amorphous MoO<sub>3</sub> with 4.1 × 10¹⁴ OH/cm² (model of Mo native oxide), reaction Hf(OtBu)4 → Hf(OtBu)3* + OtBu* (Hf(OtBu)4 = tetrakis(tert-butoxo)hafnium), surface cell area 1.46 nm² | r2SCAN+rVV10 (remark: not checked against measurements; one patch of a glass that a learned potential made) | energy change of reaction from isolated reactants to adsorbed products: -1.89 eV
gaseous WCl5(AsH3), name: (arsine)pentachlorotungsten | ωB97X-D3(BJ) | largest chlorine–tungsten–chlorine bond angle: 175 deg
Ru(C<sub>2</sub>H<sub>5</sub>)(CO)* dissociation into Ru(C<sub>2</sub>H<sub>5</sub>)* and CO* on Ru(0001) | rev-vdW-DF2 (remark: this method missed its lab check) | activation energy from the adsorbed reactant: 0.29 eV
single W adatom on a MoTe<sub>2</sub> monolayer | r2SCAN+rVV10 | minimum adatom–Te distance at the TS of the lowest-barrier hop: 2.82 Å | z<sub>TS</sub> − z<sub>top</sub>(clean) for the lowest-barrier hop: 2.16 Å | Bader charge at the saddle point of the lowest-barrier hop: 0.22 e | abs(μ<sub>spin</sub>) on the adatom (Hirshfeld, easiest-hop saddle): 4.78 Bohr magnetons